First-principles data

Ti(NMe2)4 adsorbed on hydroxylated anatase TiO2(001), with 4.7 terminal OH per nm², associative (non-dissociative) adsorption at 0.78 nm⁻²
functional: r²SCAN+rVV10
remark: the real surface's reconstruction is left out; at best metastable, as a reacted form is lower in r2SCAN+rVV10
deformation energy of the surface: 2.25 eV
deformation energy of the adsorbate: 2.32 eV
interaction energy of the deformed adsorbate and surface: -6.08 eV
nonlocal dispersion term of the adsorption energy: -1.10 eV

HfCp2Cl2 adsorbed on amorphous SiO2 with 4.1 Si-CH3 per nm², associative (non-dissociative) adsorption at 0.69 nm⁻²
functional: r²SCAN+rVV10
remark: one small patch, and a learned potential made the glass
deformation energy of the surface: 0.01 eV
deformation energy of the adsorbate: 0.01 eV
interaction energy of the deformed adsorbate and surface: -0.71 eV
nonlocal dispersion term of the adsorption energy: -0.40 eV